When the reaction PH3(g) → PH2* + H* (dissociative adsorption; PH2 goes to the Si atom and H to the Ge atom) at the two atoms of one dimer (bare Si and bare Ge) on unpassivated, adsorbate-free Si(001) surface, 2×1 (2.36 nm² cell) is calculated with rev-vdW-DF2//r2SCAN+rVV10 (remark: r2SCAN+rVV10 missed its lab check on barriers), the activation energy from the adsorbed state is 0.89 eV, the saddle-point energy relative to the separated reactants is -0.31 eV and the reverse activation energy is 1.34 eV. When an isolated Pd⁰–Ir⁰ atom pair (lowest electronic state found, relative to the separate atoms) is calculated with scalar-relativistic Hartree-Fock (remark: not checked against measurements; lacks spin-orbit coupling, which matters here), the interaction energy at a separation of 1.1 Å is 157.7 eV, the interaction energy at a separation of 1.2 Å is 99.41 eV, the interaction energy at a separation of 1.3 Å is 63.87 eV, the interaction energy at a separation of 1.4 Å is 40.90 eV, the interaction energy at a separation of 1.5 Å is 26.15 eV and the interaction energy at a separation of 1.6 Å is 16.96 eV. When N on Se's site beside a vacancy of Se in the same plane in free-standing monolayer 2H-WSe2 is calculated with rev-vdW-DF2 (remark: not checked against measurements), the pair binding energy (neutral pair from neutral constituents, positive means attraction) is 0.04 eV. When (1-ethyl-1,4-cyclohexadiene)(ethylbenzene)ruthenium adsorbed on a full inhibitor layer of bis(dimethylamino)dimethylsilane (bound by SiMe2(NMe2)2 + H* → SiC4H12N* + C2H7N; 0.7 per nm²) on methylated amorphous SiO2 (a model of SiOCH), with 2.8 Si-CH3 and 1.4 OH per nm² (1.45 nm² cell, gas at 10 Pa) is calculated with transition-state theory on rev-vdW-DF2//r2SCAN+rVV10 (remark: not checked against measurements; one patch of a glass that a learned potential made; the slab may have a lower form; with estimated vibrations), the log10 θ<sub>eq</sub> of the intact molecule at 250 °C, neglecting reactions is -9.8.